DFT results

[r²SCAN, against HSE06's band edges] Ac2MgGeO6 in R32, #155, interstitial Ru (Ru_i): donor ionization energy ΔED from the conduction band edge = 1.70 eV, trap depth of the deepest defect level, relative to the nearest band edge = 1.70 eV
[r²SCAN, against HSE06's band edges] wurtzite BeSe, interstitial H (H_i): donor ionization energy ΔED from the conduction band edge = 2.66 eV, acceptor charge transition level referenced to the VBM = 1.46 eV, trap depth of the deepest defect level, relative to the nearest band edge = 1.46 eV, defect formation energy of interstitial hydrogen in the +1 charge state for EF at the top of the valence band = 1.25 eV
[r²SCAN+rVV10, against HSE06's band edges] Sn2Nb2O7 in C2/c, N on O's site: donor ionization energy ΔED from the conduction band edge = 2.34 eV, acceptor charge transition level referenced to the VBM = 0.57 eV, trap depth of the deepest defect level, relative to the nearest band edge = 0.57 eV
[r²SCAN, against HSE06's band edges] BeSiAs2 in P-4m2, interstitial H: donor ionization energy ΔED from the conduction band edge = 0.50 eV, trap depth of the deepest defect level, relative to the nearest band edge = 0.50 eV, acceptor charge transition level referenced to the VBM = 0.81 eV, defect formation energy of interstitial hydrogen in the +1 charge state for EF at the top of the valence band = 1.35 eV
[r²SCAN, against HSE06's band edges] Ba3Ge8Si4O27 in C2, #5, Cr incorporated on the Ge sublattice (CrGe): donor ionization energy ΔED from the conduction band edge = 3.35 eV, acceptor charge transition level referenced to the VBM = 3.73 eV, trap depth of the deepest defect level, relative to the nearest band edge = 2.18 eV
[r²SCAN, against HSE06's band edges] MgZnO2 in P4/nmm, #129, Cu incorporated on the Mg sublattice (CuMg): donor ionization energy ΔED from the conduction band edge = 2.57 eV, depth of the deepest Cu level = 1.30 eV, acceptor charge transition level referenced to the VBM = 2.95 eV
[r²SCAN, against HSE06's band edges] La2WO6 in Pmn21, #31, Cd incorporated on the La sublattice (CdLa): donor ionization energy ΔED from the conduction band edge = 3.03 eV, trap depth of the deepest defect level, relative to the nearest band edge = 1.31 eV, Cd acceptor transition level relative to the VBM = 1.31 eV
[r²SCAN+rVV10, against HSE06's band edges] 2H-MoSeS, interstitial H (H_i): donor ionization energy ΔED from the conduction band edge = 0.42 eV, trap depth of the deepest defect level, relative to the nearest band edge = 0.42 eV, defect formation energy of interstitial hydrogen in the +1 charge state for EF at the top of the valence band = 1.22 eV
[r²SCAN, against HSE06's band edges] InAl3Sb4 in Pmc21, interstitial H: donor ionization energy ΔED from the conduction band edge = 0.93 eV, acceptor charge transition level referenced to the VBM = 0.35 eV, trap depth of the deepest defect level, relative to the nearest band edge = 0.35 eV, defect formation energy of interstitial hydrogen in the +1 charge state for EF at the top of the valence band = 1.51 eV
[r²SCAN, against HSE06's band edges] beta-HfB2O5, interstitial Na (Na_i): donor ionization energy ΔED from the conduction band edge = 0.92 eV, trap depth of the deepest defect level, relative to the nearest band edge = 0.92 eV
[r²SCAN, against HSE06's band edges] Sb2SiO5 in Cmc21, #36, Sn incorporated on the Sb sublattice (SnSb): donor ionization energy ΔED from the conduction band edge = 2.51 eV, acceptor charge transition level referenced to the VBM = 1.76 eV, trap depth of the deepest defect level, relative to the nearest band edge = 1.76 eV
[r²SCAN+rVV10, against HSE06's band edges] AgSi2P3 in Cmc21, #36, interstitial H (H_i): donor ionization energy ΔED from the conduction band edge = 0.52 eV, acceptor charge transition level referenced to the VBM = 1.21 eV, trap depth of the deepest defect level, relative to the nearest band edge = 0.52 eV, defect formation energy of interstitial hydrogen in the +1 charge state for EF at the top of the valence band = 0.34 eV